| Crystal | Symmetry | Functional | Elastic constant (C46) [GPa] |
|---|---|---|---|
| AlBa2LiS4 | No. 11 | r²SCAN+rVV10 | -3.7 |